Calculated properties

orthorhombic CsAgO (Cmcm); r2SCAN meta-GGA; net magnetic moment μ: 0.00 μ_B/atom
Na2CoP2O7 (P42/mnm), element: Na; r2SCAN meta-GGA; calculated band gap after complete Na removal: 0.57 eV